DFT results

one oxygen atom on suspended defect-free graphene was studied in r²SCAN+rVV10 (remark: r2SCAN+rVV10 missed the one such barrier measured; bonds of the sheet break open), where its transition-state energy E_TS for penetration (isolated-atom reference) equals 3.45 eV and its energy relative to ½ O2 (at the transition state for passing through) equals 6.26 eV. Within r²SCAN+rVV10, GaSe monolayer, free-standing, with one top-side Se point vacancy and one Ti atom (remark: this method missed its lab check; may not be converged) is found to have a relative energy of the permeation transition state (reference: isolated atom) of -2.49 eV, an energy at the through-sheet saddle point with respect to bulk titanium of 2.38 eV and an E_TS for penetration vs. adatom on the pristine sheet of -1.35 eV. Within r²SCAN+rVV10, free-standing monolayer 1H-MoS2 with one Re_Mo substitutional defect and one adsorbed Ta atom (remark: this method missed its lab check) is found to have a relative energy of the permeation transition state (reference: isolated atom) of -3.22 eV, an energy at the through-sheet saddle point with respect to bulk tantalum of 5.09 eV and an E_TS for penetration vs. adatom on the pristine sheet of -0.10 eV. single Sr adatom on a free-standing pristine 1T-ZrS2 monolayer was studied in HSE06+rVV10 on r²SCAN+rVV10 geometries (remark: the same calculation in r2SCAN+rVV10 missed its lab check; may not be converged), where its relative energy of the permeation transition state (reference: isolated atom) equals 1.79 eV. Within r²SCAN+rVV10, one Zr adatom on a free-standing one-layer h-BN sheet with a single B vacancy whose 3 rim atoms are O in place of the host atoms (remark: this method missed its lab check; the highest hop lies on one face, not in the crossing) is found to have a relative energy of the permeation transition state (reference: isolated atom) of -0.04 eV, an energy at the through-sheet saddle point with respect to bulk zirconium of 5.92 eV and an E_TS for penetration vs. adatom on the pristine sheet of 0.98 eV. Sn adatom on a free-standing 1H-NbS2 monolayer with a V_S2 column vacancy (top and bottom S of the same column missing) was studied in RPBE on rev-vdW-DF2 geometries (remark: the same calculation in r2SCAN+rVV10 missed its lab check), where its relative energy of the permeation transition state (reference: isolated atom) equals -1.15 eV and its E_TS for penetration vs. adatom on the pristine sheet equals 2.32 eV. single niobium adatom on suspended monolayer InSe without defects was studied in RPBE on r²SCAN+rVV10 geometries (remark: the same calculation in r2SCAN+rVV10 missed its lab check; the highest hop lies on one face, not in the crossing), where its relative energy of the permeation transition state (reference: isolated atom) equals -2.44 eV. Within RPBE on r²SCAN+rVV10 geometries, GaS monolayer, free-standing, with one top-side S point vacancy and one Zn atom (remark: the same calculation in r2SCAN+rVV10 missed its lab check; may not be converged) is found to have a relative energy of the permeation transition state (reference: isolated atom) of 1.69 eV and an E_TS for penetration vs. adatom on the pristine sheet of 1.59 eV. one magnesium atom on an unsupported 1T-phase SnS2 monolayer with one sulfur vacancy on the upper side was studied in r²SCAN+rVV10 (remark: this method missed its lab check), where its relative energy of the permeation transition state (reference: isolated atom) equals -1.71 eV, its energy at the through-sheet saddle point with respect to bulk magnesium equals 0.10 eV and its E_TS for penetration vs. adatom on the pristine sheet equals 0.64 eV. one K atom on free-standing monolayer 1H-MoSe2 with two Se vacancies, one in each face and as close as they can be was studied in rev-vdW-DF2 on r²SCAN+rVV10 geometries (remark: the same calculation in r2SCAN+rVV10 missed its lab check; the highest hop lies on one face, not in the crossing), where its relative energy of the permeation transition state (reference: isolated atom) equals 2.85 eV and its E_TS for penetration vs. adatom on the pristine sheet equals 4.12 eV. Within RPBE on r²SCAN+rVV10 geometries, Ru adatom on freestanding h-BN monolayer with a one-ring, six-atom pore, 6 rim atoms each bonded to one H (remark: the same calculation in r2SCAN+rVV10 missed its lab check; the atom pulls one of the sheet's from its place) is found to have a relative energy of the permeation transition state (reference: isolated atom) of -0.95 eV and an E_TS for penetration vs. adatom on the pristine sheet of -0.60 eV. Within rev-vdW-DF2 on r²SCAN+rVV10 geometries, a single Se atom on freestanding graphene with one C monovacancy (remark: r2SCAN+rVV10 missed the one such barrier measured; partly strain, at r2SCAN+rVV10's lattice constant) is found to have a transition-state energy E_TS for penetration (isolated-atom reference) of -1.75 eV. isolated Hf atom on free-standing monolayer h-BN with a four-atom hole (one N and its 3 neighbours) passivated by one H on each of its 6 rim atoms was studied in HSE06+rVV10 on r²SCAN+rVV10 geometries (remark: the same calculation in r2SCAN+rVV10 missed its lab check), where its relative energy of the permeation transition state (reference: isolated atom) equals 0.44 eV and its E_TS for penetration vs. adatom on the pristine sheet equals 1.22 eV. Within rev-vdW-DF2, Na adatom on a free-standing 1H-NbS2 monolayer with a V_S2 column vacancy (top and bottom S of the same column missing) (remark: the same calculation in r2SCAN+rVV10 missed its lab check) is found to have a relative energy of the permeation transition state (reference: isolated atom) of 0.21 eV, an energy at the through-sheet saddle point with respect to bulk sodium of 1.22 eV and an E_TS for penetration vs. adatom on the pristine sheet of 3.39 eV. one Hf atom on free-standing monolayer 1T-PtS2 with two S vacancies, one in each face and as close as they can be was studied in HSE06+rVV10 on r²SCAN+rVV10 geometries (remark: the same calculation in r2SCAN+rVV10 missed its lab check; may not be converged; the empty opening is metastable), where its relative energy of the permeation transition state (reference: isolated atom) equals -7.87 eV and its E_TS for penetration vs. adatom on the pristine sheet equals -1.96 eV. Within RPBE on r²SCAN+rVV10 geometries, a single V adatom on suspended graphene with a tetravacancy made by removing one C atom and its three neighbours, each of its 6 edge atoms terminated by one H (remark: the same calculation in r2SCAN+rVV10 missed its lab check; may not be converged) is found to have a relative energy of the permeation transition state (reference: isolated atom) of -1.61 eV and an E_TS for penetration vs. adatom on the pristine sheet of -0.95 eV. one manganese atom on an unsupported 1T-phase TiS2 monolayer with one sulfur vacancy on the upper side was studied in RPBE on r²SCAN+rVV10 geometries (remark: the same calculation in r2SCAN+rVV10 missed its lab check), where its relative energy of the permeation transition state (reference: isolated atom) equals -0.97 eV and its E_TS for penetration vs. adatom on the pristine sheet equals 2.05 eV. Within rev-vdW-DF2 on r²SCAN+rVV10 geometries, single Pt adatom on a free-standing pristine 1T-PtSe2 monolayer (remark: the same calculation in r2SCAN+rVV10 missed its lab check) is found to have a relative energy of the permeation transition state (reference: isolated atom) of -2.05 eV. Within r²SCAN+rVV10, isolated Hf atom on a suspended pristine 1H-WSe2 monolayer (remark: this method missed its lab check; the highest hop lies on one face, not in the crossing) is found to have a relative energy of the permeation transition state (reference: isolated atom) of -1.35 eV and an energy at the through-sheet saddle point with respect to bulk hafnium of 5.33 eV. Within r²SCAN+rVV10, an individual Cl atom on a suspended, defect-free hexagonal bilayer SiO2 membrane (remark: not checked against measurements; roughly relaxed, and needn't be a minimum or a saddle) is found to have an energy relative to the free atom (held at the neck of the widest channel) of 0.31 eV. one Sc atom on freestanding graphene with a single C vacancy surrounded by 3 substitutional N atoms in place of its rim atoms was studied in rev-vdW-DF2 on r²SCAN+rVV10 geometries (remark: the same calculation in r2SCAN+rVV10 missed its lab check; the saddle is unconfirmed; an electronic state is unsure), where its relative energy of the permeation transition state (reference: isolated atom) equals -3.92 eV and its E_TS for penetration vs. adatom on the pristine sheet equals -2.37 eV. one Ni atom on free-standing graphene with a single C vacancy, at 6% biaxial tension was studied in RPBE on r²SCAN+rVV10 geometries (remark: the same calculation in r2SCAN+rVV10 missed its lab check; the saddle is unconfirmed), where its relative energy of the permeation transition state (reference: isolated atom) equals -6.06 eV and its E_TS for penetration vs. adatom on the pristine sheet equals -4.63 eV. Within HSE06+rVV10 on r²SCAN+rVV10 geometries, one Mn atom on free-standing nanoporous graphene with a F-terminated one-ring pore (6 C atoms removed, 6 rim atoms each bonded to one F) (remark: the same calculation in r2SCAN+rVV10 missed its lab check; the top is a crossing of two electronic states) is found to have a relative energy of the permeation transition state (reference: isolated atom) of 0.93 eV and an E_TS for penetration vs. adatom on the pristine sheet of 0.96 eV. isolated Ta atom on a suspended pristine 1H-WSe2 monolayer was studied in RPBE on r²SCAN+rVV10 geometries (remark: the same calculation in r2SCAN+rVV10 missed its lab check; the highest hop lies on one face, not in the crossing), where its relative energy of the permeation transition state (reference: isolated atom) equals -0.83 eV. one Ti atom on free-standing monolayer 1H-MoS2 with one S vacancy in the upper face was studied in r²SCAN+rVV10 (remark: this method missed its lab check; the top is a crossing of two electronic states), where its relative energy of the permeation transition state (reference: isolated atom) equals -0.36 eV, its energy at the through-sheet saddle point with respect to bulk titanium equals 4.52 eV and its E_TS for penetration vs. adatom on the pristine sheet equals 2.08 eV. single Rh adatom on a free-standing pristine 1T-HfSe2 monolayer was studied in r²SCAN+rVV10 (remark: this method missed its lab check; may not be converged), where its relative energy of the permeation transition state (reference: isolated atom) equals -2.55 eV and its energy at the through-sheet saddle point with respect to bulk rhodium equals 3.24 eV. Within RPBE-D3(0) on r²SCAN+rVV10 geometries, a pristine free-standing h-BN monolayer with one F atom on its surface (remark: r2SCAN+rVV10 missed the one such barrier measured; bonds of the sheet break open; partly strain, at r2SCAN+rVV10's lattice constant) is found to have a transition-state energy E_TS for penetration (isolated-atom reference) of 3.58 eV and an energy relative to ½ F2 (at the transition state for passing through) of 4.55 eV. Within r²SCAN+rVV10, single Na adatom on a free-standing pristine 1T-HfS2 monolayer (remark: this method missed its lab check; may not be converged) is found to have a relative energy of the permeation transition state (reference: isolated atom) of 2.86 eV and an energy at the through-sheet saddle point with respect to bulk sodium of 4.00 eV. Within r²SCAN+rVV10, one Au atom on a free-standing graphene membrane with an O-substituted one-ring nanopore (6 C atoms missing, 6 rim atoms replaced by O) (remark: this method missed its lab check; the saddle is unconfirmed) is found to have a relative energy of the permeation transition state (reference: isolated atom) of -0.13 eV, an energy at the through-sheet saddle point with respect to bulk gold of 3.68 eV and an E_TS for penetration vs. adatom on the pristine sheet of 0.37 eV. one Ti atom on free-standing nanoporous graphene with a F-terminated one-ring pore (6 C atoms removed, 6 rim atoms each bonded to one F) was studied in RPBE on r²SCAN+rVV10 geometries (remark: the same calculation in r2SCAN+rVV10 missed its lab check), where its relative energy of the permeation transition state (reference: isolated atom) equals -1.04 eV and its E_TS for penetration vs. adatom on the pristine sheet equals 0.08 eV. isolated Mg atom on a suspended pristine 1H-MoSe2 monolayer was studied in HSE06+rVV10 on r²SCAN+rVV10 geometries (remark: the same calculation in r2SCAN+rVV10 missed its lab check; the saddle is unconfirmed), where its relative energy of the permeation transition state (reference: isolated atom) equals 2.52 eV. one In atom on free-standing monolayer 1T-TiS2 with two S vacancies, one in each face and as close as they can be was studied in HSE06+rVV10 on r²SCAN+rVV10 geometries (remark: the same calculation in r2SCAN+rVV10 missed its lab check; includes a lasting relaxation of the sheet; the empty opening is metastable), where its relative energy of the permeation transition state (reference: isolated atom) equals -1.37 eV and its E_TS for penetration vs. adatom on the pristine sheet equals 1.41 eV.